WSe2 (6 layers) in stacking configuration AbA→BcB→CaC→AbA→BcB→AbA, anion positions in capital letters, lowest atomic plane first by rev-vdW-DF2 (remark: not checked against measurements) => a (fixed at the monolayer value) 3.299 angstrom, potential step (top vacuum minus bottom vacuum) -160.0 mV, out-of-plane 2D polarization (positive upward) -1.417 pC/m
bilayer of MoSiGeN4 (N-Si-N-Mo-N-Ge-N from the bottom) sliding from AbBcBbA BaAcAaB to AbBcBbA CbBaBbC stacking, anion positions in capital letters, lowest atomic plane first by r2SCAN+rVV10 => a (fixed at the monolayer value) 2.942 angstrom
PtSSe over PtSe2 (S, Pt and Se planes from the bottom up) under AbC AbC-to-AbC BcA sliding, bottom-up stacking notation, uppercase anions, strained into a commensurate 1×1 cell by DFT (LDA) (remark: not checked against measurements) => in-plane lattice parameter a 3.636 angstrom, change in the electrostatic potential discontinuity, top-side minus bottom-side vacuum 102.9 mV, switchable 2D polarisation (half the magnitude of the change in vertical dipole per unit area) 0.456 pC/m, interlayer slip barrier from AbC AbC stacking 131.74 meV per unit cell, sliding barrier per area out of AbC AbC stacking 11.505 meV Å⁻², sliding activation energy out of AbC BcA stacking 3.82 meV per unit cell
parallel bilayer of CdI2-type PbBr2 sliding from AbC AbC to AbC BcA stacking, anion positions in capital letters, lowest atomic plane first by rev-vdW-DF2 (remark: not checked against measurements) => a (fixed at the monolayer value) 4.374 angstrom
bilayer of α-In2Se3-type In2Te3 (fourfold side down) sliding from AbBcA BaAcB to AbBcA CbBaC stacking, anion positions in capital letters, lowest atomic plane first by r2SCAN+rVV10 (remark: a layer's own planes slip at some shifts, so it may keep its form only by symmetry) => a (fixed at the monolayer value) 4.324 angstrom
α-In2Se3-type Ga2SSe2 QL, atomic order S-Ga-Se-Ga-Se (bottom first), relaxed from a polar start, tetrahedral metal below and octahedral metal above by DFT-r2SCAN (remark: not checked against measurements) => in-plane lattice parameter a 3.725 angstrom, height difference h between the uppermost and lowermost atomic planes 6.18 angstrom, vertical position of the middle anion relative to the mean of the two metal heights (positive up) 0.356 angstrom, out-of-plane 2D polarization (positive upward) -10.07 pC/m, electrostatic potential offset of the upper vacuum from the lower vacuum -1.138 V
monolayer AlGaSe2Te in the α-In2Se3 structure (bottom to top: Se-Al-Te-Ga-Se), relaxed from a polar start, tetrahedral metal below and octahedral metal above by r2SCAN+rVV10 (remark: the polar form is unstable; another form is lower than the polar one) => in-plane lattice parameter a 3.856 angstrom
bilayer of SnSSe (Se-Sn-S from the bottom) on GaSe sliding from AbbA BcA to AbbA CaB stacking, bottom-up stacking notation, uppercase anions, strained into a commensurate 1×1 cell by rev-vdW-DF2 (remark: not checked against measurements) => in-plane lattice parameter a 3.771 angstrom, change in the electrostatic potential discontinuity, top-side minus bottom-side vacuum 67.1 mV, switchable 2D polarisation (half the magnitude of the change in vertical dipole per unit area) 0.297 pC/m
Al2Se3 bilayer (α-In2Se3 type) with the upper layer fourfold side down on the lower layer fourfold side up, sliding from AcBbA BcCaB to AcBbA CaAbC, anion positions in capital letters, lowest atomic plane first by rev-vdW-DF2 (remark: not checked against measurements) => a (fixed at the monolayer value) 3.765 angstrom, change in the electrostatic potential discontinuity, top-side minus bottom-side vacuum -7.3 mV, switchable 2D polarisation (half the magnitude of the change in vertical dipole per unit area) 0.032 pC/m, 2D elastic coefficient C11 for an individual layer 98.8 N/m, 2D elastic coefficient C12 for an individual layer 30.3 N/m
6-layer stack of BN in Ab Ca Ab Ca Ab Bc stacking, anion positions in capital letters, lowest atomic plane first by DFT (LDA) (remark: not checked against measurements) => a (fixed at the monolayer value) 2.489 angstrom, potential step (top vacuum minus bottom vacuum) 147.4 mV, out-of-plane 2D polarization (positive upward) 1.305 pC/m